According to r²SCAN+rVV10 with HSE06 band edges, CuInS$_2$(101) covered by hexagonal CdS(11-20) has a valence band offset of CdS with respect to CuInS$_2$ of -0.900 eV and a conduction band offset of CdS with respect to CuInS$_2$ of 0.103 eV. Experiment gives the interface of CdS with CuInS2 (chalcopyrite) a valence band offset of 0.6 eV (in size, XPS).
At the r²SCAN+rVV10 with HSE06 band edges level, SrTiO$_3$(110) covered by SrHfO$_3$(001), coincidence cell 2 shows a valence band offset of SrHfO$_3$ with respect to SrTiO$_3$ of -0.324 eV and a conduction band offset of SrHfO$_3$ with respect to SrTiO$_3$ of 2.08 eV.
At the r²SCAN+rVV10 with HSE06 band edges level, Ba$_2$ZrO$_4$(001) covered by AgBr(100) shows a valence band offset of AgBr with respect to Ba$_2$ZrO$_4$ of 1.59 eV and a conduction band offset of AgBr with respect to Ba$_2$ZrO$_4$ of -1.08 eV.
At the r²SCAN+rVV10 with HSE06 band edges level, TmOI(001) covered by CaF$_2$(111) (remark: 4f levels left out) shows a valence band offset of CaF$_2$ with respect to TmOI of -3.40 eV and a conduction band offset of CaF$_2$ with respect to TmOI of 2.08 eV.
According to r²SCAN+rVV10 with HSE06 band edges, ZnP$_2$(001) covered by ferroelectric orthorhombic ZrO$_2$(100) has a valence band offset of ZrO$_2$ with respect to ZnP$_2$ of -3.10 eV and a conduction band offset of ZrO$_2$ with respect to ZnP$_2$ of 0.280 eV.
At the r²SCAN+rVV10 with HSE06 band edges level, MgTe$_2$(100) covered by Sc$_2$O$_3$(100) shows a valence band offset of Sc$_2$O$_3$ with respect to MgTe$_2$ of -2.32 eV and a conduction band offset of Sc$_2$O$_3$ with respect to MgTe$_2$ of 1.63 eV.
At the r²SCAN+rVV10 with HSE06 band edges level, Ca$_2$Ge(001) covered by Ca$_2$Si(001) shows a valence band offset of Ca$_2$Si with respect to Ca$_2$Ge of -0.110 eV and a conduction band offset of Ca$_2$Si with respect to Ca$_2$Ge of -0.128 eV.
At the r²SCAN+rVV10 with HSE06 band edges level, SrWO$_4$(001) covered by BiOCl(001) shows a valence band offset of BiOCl with respect to SrWO$_4$ of 0.176 eV and a conduction band offset of BiOCl with respect to SrWO$_4$ of -2.41 eV.
According to r²SCAN+rVV10 with HSE06 band edges, CdTe(110) covered by tetragonal ZrO$_2$(100) has a valence band offset of ZrO$_2$ with respect to CdTe of -2.41 eV and a conduction band offset of ZrO$_2$ with respect to CdTe of 1.99 eV.
At the r²SCAN+rVV10 with HSE06 band edges level, ZnSiO$_3$(100) covered by hexagonal GaN(10-10) shows a valence band offset of GaN with respect to ZnSiO$_3$ of 1.64 eV and a conduction band offset of GaN with respect to ZnSiO$_3$ of -0.707 eV.
According to r²SCAN+rVV10 with HSE06 band edges, Ta$_3$I$_7$(001) covered by tetragonal ZrO$_2$(001) has a valence band offset of ZrO$_2$ with respect to Ta$_3$I$_7$ of -2.87 eV and a conduction band offset of ZrO$_2$ with respect to Ta$_3$I$_7$ of 1.58 eV.
At the r²SCAN+rVV10 with HSE06 band edges level, B$_6$As(0001) covered by cubic HfO$_2$(111) shows a valence band offset of HfO$_2$ with respect to B$_6$As of -2.12 eV and a conduction band offset of HfO$_2$ with respect to B$_6$As of -0.0777 eV.
At the r²SCAN+rVV10 with HSE06 band edges level, Ca$_2$GeO$_4$(010) covered by CaF$_2$(110) shows a valence band offset of CaF$_2$ with respect to Ca$_2$GeO$_4$ of -2.52 eV and a conduction band offset of CaF$_2$ with respect to Ca$_2$GeO$_4$ of 1.52 eV.
At the r²SCAN+rVV10 with HSE06 band edges level, BiFeO$_3$(11-20) covered by ScF$_3$(110) shows a valence band offset of ScF$_3$ with respect to BiFeO$_3$ of -3.78 eV and a conduction band offset of ScF$_3$ with respect to BiFeO$_3$ of 1.63 eV.
According to r²SCAN+rVV10 with HSE06 band edges, LaSF(001) covered by PbClF(001) has a valence band offset of PbClF with respect to LaSF of -1.06 eV and a conduction band offset of PbClF with respect to LaSF of 0.872 eV.
At the r²SCAN+rVV10 with HSE06 band edges level, R-3m CdCl2(0001) on R-3m SmSI(0001) (remark: 4f levels left out) shows a valence band offset of CdCl$_2$ with respect to SmSI of -2.19 eV and a conduction band offset of CdCl$_2$ with respect to SmSI of -0.507 eV.